Computed values

Within TM, LaNbSe4 (space group I41/a) is found to have a ΔH_f of -1.12 eV atom⁻¹. Na3CuCl4 (space group I-42m) was studied in PET-OMat-S (machine-learned potential), where its ΔH_f equals -1.54 eV atom⁻¹. Within LDA, Rb2PdO2 (space group Immm) (remark: doubtful: it includes the strain energy of another functional's geometry) is found to have a ΔH_f of -1.21 eV atom⁻¹. ordered Ti0.5Hf0.5N (space group R-3m) was studied in r²SCAN, where its ΔH_f equals -1.89 eV atom⁻¹. Within r²SCAN, LaYPtPd (space group Amm2) is found to have a ΔH_f of -1.10 eV atom⁻¹. Within GGA-PBEsol, CaHfV2O8 (space group I-4m2) is found to have a ΔH_f of -2.89 eV atom⁻¹. Within LDA, LaInZnSn (space group Pmmm) is found to have a ΔH_f of -0.46 eV atom⁻¹. Within r²SCAN, Ag3NbS2Te2 (space group Cmm2) is found to have a ΔH_f of -0.46 eV atom⁻¹. ordered Sn0.375Ge0.375Si0.25 (space group P3m1) was studied in SCAN+rVV10, where its ΔH_f equals 0.12 eV atom⁻¹. ordered CaZnS1.25Se0.75 (space group P3m1) was studied in PET-MAD-S 1.6 (machine-learned potential), where its ΔH_f equals -1.42 eV atom⁻¹. Within PBEsol+D3(BJ), Al4P3As (space group R3m) (remark: doubtful: it includes the strain energy of another functional's geometry) is found to have a ΔH_f of -0.47 eV atom⁻¹. BaMgOS (space group P63mc) was studied in GGA-PBEsol, where its ΔH_f equals -2.23 eV atom⁻¹. Y6NbO12 (space group R-3) was studied in HSE, where its ΔH_f equals -3.43 eV atom⁻¹. Within GGA-PBEsol, Ni4InAl3 (space group P4/mmm) is found to have a ΔH_f of -0.53 eV atom⁻¹. LaScOTe2 (space group P4/nmm) was studied in GAM (remark: doubtful: it includes the strain energy of another functional's geometry), where its ΔH_f equals -1.60 eV atom⁻¹. Within r2SCAN+SOC, IrPtAl2 (space group Cmmm) is found to have a ΔH_f of -0.98 eV atom⁻¹.